Calculated properties

Compound	Space group	measured	Functional	Result
HfCu<sub>9</sub>In<sub>2</sub>	R-3m, rhombohedral	-	r2SCAN	absorption of a small sphere in water (400 to 700 nm) 17 μm²/μm³; absorption of a small sphere in water (700 to 1350 nm) 3.2 μm²/μm³
Cu<sub>2</sub>OF<sub>2</sub>	Fddd, orthorhombic	-	r2SCAN	energy above hull 70 meV/atom; cohesive energy 3.82 eV/atom; density 4.12 g/cm³
rhombohedral Ca<sub>3</sub>SiO<sub>5</sub>	-	formation enthalpy -2929 kJ/mol (hatrurite, 298 K)	r2SCAN	formation energy -3.24 eV per atom
Zr2VRu5B2	P4/mbm	-	r2SCAN	field gradient Vzz (Zr) 5.61 ×10²¹ V/m²; field gradient's asymmetry (Zr) 0.71; quadrupole coupling size (Zr) 23.9 MHz; highest NQR line (Zr) 6.62 MHz; field gradient Vzz (V) -0.46 ×10²¹ V/m²; field gradient's asymmetry (V) 0.00
NaAtO<sub>3</sub>	Pnma, orthorhombic	-	r2SCAN	volume 14.1 Å³ per atom
Zr<sub>4</sub>PdCu<sub>3</sub>	Cm, monoclinic	-	r2SCAN	nearest neighbours (Cu–Cu) 2.62 Å; nearest neighbours (Pd–Cu) 2.65 Å; nearest neighbours (Zr–Cu) 2.67 Å; nearest neighbours (Zr–Pd) 2.69 Å
La<sub>6</sub>FeSn<sub>2</sub>S<sub>14</sub>	P3, trigonal	-	r2SCAN	mean Bader charge (La) 1.95 e; mean Bader charge (Fe) 1.09 e; mean Bader charge (Sn) 1.60 e; mean Bader charge (S) -1.14 e
Y<sub>10</sub>Sn<sub>3</sub>Te<sub>3</sub>	P-62m, hexagonal	-	r2SCAN	field gradient Vzz (Sn) 7.88 ×10²¹ V/m²; field gradient's asymmetry (Sn) 0.32; field gradient Vzz (Te) 2.02 ×10²¹ V/m²; field gradient's asymmetry (Te) 0.88
VNi<sub>2</sub>B<sub>4</sub>	Immm, orthorhombic	-	r2SCAN	calculated band gap 0.00 eV
FeCoNi4	P21/m	-	r2SCAN	site moments (Fe) 3.07 μB; site moments (Co) 1.94 μB
Mg<sub>5</sub>Au<sub>4</sub>Zn<sub>4</sub>	I4/m, tetragonal	-	r2SCAN	interband ε2 (0.5 eV) 152; interband ε2 (0.75 eV) 88; interband ε2 (1 eV) 65; interband ε2 (1.25 eV) 44; interband ε2 (1.5 eV) 26; interband ε2 (2 eV) 18
Tb<sub>4</sub>ZrAl<sub>15</sub>	R-3m, rhombohedral	-	r2SCAN	permittivity at 633 nm (ε1) 2.4; permittivity at 633 nm (ε2) 26